Formula	Symmetry	System	Method	Result
ZrRhGa	Amm2, no. 38	-	HSEsol	computed electronic band gap 0.00 eV
Sc4PdGa3(110) slab	P4/mmm, no. 123	9.4 Å film	r2SCAN	average nearest-neighbor distance ⟨dNN⟩ 2.824 Å; z_max − z_min of the slab's atomic positions 7.273 Å; shortest interatomic distance 2.636 Å